HSE06 run on ZrTi3Fe2As3 (space group Amm2) finished: net moment = 0.58 μB/atom
r²SCAN+SOC run on Nb2WSi2 (space group P4/mbm) finished: energy of formation = -0.52 eV/atom
mBEEF run on Ta7Mo (space group Pmmm), neutral molybdenum-on-tantalum antisite defect (Mo_Ta) (site 4 of 5), 32 atoms per supercell finished: density of states within about 0.4 eV of the Fermi level = 1.133 states/eV per atom
HSE06 run on YFe4As2 (space group P42/mnm), (100) surface, d_slab = 3.6 Å (remark: doubtful: it includes the strain energy of another functional's geometry) finished: surface energy = 1.37 J/m2
r²SCAN run on Zr2TaGe6 (space group C222), (001) surface, d_slab = 6.9 Å finished: mean distance to the nearest neighbour = 2.727 Å, distance between the film's outermost nuclei = 4.615 Å, shortest distance between two atoms = 2.725 Å
r²SCAN run on Ti3AlC (space group C2/m) finished: lattice constant a = 5.893 Å, lattice constant b = 5.894 Å, lattice constant c = 4.167 Å
r²SCAN+D4 run on Al (space group P4132), (001) surface, 5.2 Å film finished: density of states within about 0.2 eV of the Fermi level = 0.385 states/eV per atom
PET-OMAD-S (machine-learned potential) run on ZrTi5Sn2 (space group Pmm2) finished: transverse speed of sound in a polycrystal = 2.625 km/s, elastic Debye temperature = 333.2 K
rev-vdW-DF2 run on FeSbSe (space group P21/c), (100) surface, 11.3 Å film (remark: doubtful: it includes the strain energy of another functional's geometry) finished: surface energy = 1.20 J/m2
SevenNet-0 (machine-learned potential) run on Mg4ZnNi3O8 (space group P-6m2) finished: shear modulus (Hill average) = 36.21 GPa, Young's modulus (Hill average) = 98.58 GPa, highest zone-centre vibration of the computed cell = 456.7 cm⁻¹, Poisson's ratio (Hill average) = 0.361, longitudinal speed of sound in a polycrystal = 6.279 km/s, transverse speed of sound in a polycrystal = 2.926 km/s
r²SCAN run on Ti5Pd (space group P4/mmm) finished: volume = 16.7 Å³/atom
r²SCAN-L run on Cd3SnSe4 (space group I-42m), aluminum at the tin position (Al_Sn), 1 of 4 replaced (remark: doubtful: it includes the strain energy of another functional's geometry) finished: substitution energy = -0.59 eV
PET-OMAD-S (machine-learned potential) run on Mg6Pd2Zn (space group P-3m1) finished: volume = 17.5 Å³/atom
r²SCAN run on GdCuOSe (space group P4/nmm), (100) surface, d_slab = 3.9 Å finished: ionization energy = 4.13 eV
HSE06+D3(BJ) run on Sb2SSeI2 (space group Pm) finished: calculated band gap = 1.39 eV
EV93 run on Sn2PtS5Se, neutral Sn vacancy (next to 6 S) in a sheet, 27-atom cell (remark: doubtful) finished: electron affinity = 4.05 eV